Crystal	Symmetry	Case	Method	Result
Sn4B2O11	P2	-	hybrid DFT (HSE06)	calculated min. direct gap 2.81 eV; calculated SOC-corrected band gap 2.78 eV
triclinic LiCo15Te8O24F16	P1	-	r2SCANh	r2SCANh band gap 0.85 eV
B2 TiCo	Pm-3m	(221) surface	DFT (r2SCAN)	work function Φ 3.59 eV
NiIrGe2	P21/m	(111) surface, no spin	r2SCAN+rVV10	surface formation energy 1.78 J m-2
Nb22Se5S6	C2/m	-	DFT (r2SCAN)	density 7.29 g/cm3; energy above the lowest-energy combination of other phases 48 meV/atom; cohesive energy 5.88 eV per atom; DOS at EF 0.49 per eV per atom
orthorhombic MgYCsTe3	Cmcm	-	r2SCAN+rVV10	average volume per atom 37.1 Å³ per atom
rhombohedral SnPbP4N8	R3m	-	r2SCAN+rVV10	average volume per atom 13.8 Å³ per atom
rhombohedral Al2Ni3Si3	R3m	-	DFT (r2SCAN)	average volume per atom 12.9 Å³ per atom
monoclinic SnSi20As24	C2/m	-	r2SCAN+rVV10	magnetization M 0.00 μB per atom
trigonal RhZn2KSe4	P-3m1	-	hybrid DFT (HSE06)	calculated min. direct gap 2.34 eV; calculated SOC-corrected band gap 1.91 eV; density 5.33 g/cm3; energy above the lowest-energy combination of other phases 13 meV/atom
tetragonal Be2CoFe (111)	I4/mmm	-	DFT (r2SCAN)	work function Φ 4.53 eV
Ca2Al2O5	Ima2	-	DFT (r2SCAN)	self-trapped hole (STH) level above Ev 1.57 eV; EST(h⁺) 0.44 eV
cubic Pt2Mg	Fd-3m	-	DFT (r2SCAN)	bulk elastic modulus 172 GPa
triclinic Bi2Al31Sb15As16	P1	-	HSEsol	heat of formation -0.38 eV per atom
rhombohedral BiCeOS2	R-3m	-	r2SCAN+rVV10	heat of formation -1.90 eV per atom
hexagonal Ti4AlN4	P63/mmc	-	DFT (r2SCAN)	heat of formation -1.73 eV per atom
rhombohedral Tl2Hf3C2 (0001)	R-3m	-	DFT (r2SCAN)	work function Φ 4.34 eV
Sr5Ru8O24(O2)2	P-1	-	DFT (r2SCAN)	modulus of rigidity (G) 27 GPa; Young's modulus E 73 GPa
monoclinic Ga7CuGd8O24	P21/c	-	DFT (r2SCAN)	modulus of rigidity (G) 89 GPa; Young's modulus E 232 GPa
Na6WO4(O2)2	P31m	-	DFT (r2SCAN)	magnetization M 0.00 μB per atom
monoclinic In2Sc3KSe6	C2/m	-	hybrid DFT (HSE06)	calculated band gap 1.07 eV
triclinic In2SiSe3	P-1	-	r2SCAN+rVV10	bulk elastic modulus 19 GPa
trigonal IrAl6In4TlO18	P312	-	r2SCANh	density 6.72 g/cm3
trigonal Mg2B	P-3m1	-	DFT (r2SCAN)	heat of formation -0.07 eV per atom